First-principles data

According to PBEsol on HSE06 geometries, silver at the titanium position (AgTi) in rutile (TiO2) (charge 0, spin 1/2, about D2h symmetry, nucleus: Ti with 6 O at 1.90 to 2.01 Å, 3.6 Å from the atom with the most spin, mean of 4 alike) (remark: not checked against measurements; this charge is never the stable one) has a CQ(⁴⁷Ti) of -22.9 MHz.